Simulation summary

CH₃CH₂OH* + O* → CH₃CH₂O* + OH* on Ru(0001) was studied in harmonic transition-state theory on r²SCAN+rVV10//rev-vdW-DF2 (remark: the same calculation in rev-vdW-DF2 missed its lab check on barriers), where its lg(k_f/s⁻¹) at 200 °C, site-normalised, unit coverages equals 8.3, its lg(k_f/s⁻¹) at 300 °C, site-normalised, unit coverages equals 8.9, its lg(k_f/s⁻¹) at 400 °C, site-normalised, unit coverages equals 9.4 and its log10 of the reverse rate constant in s⁻¹ at 300 °C, per site at unit coverages equals 8.7.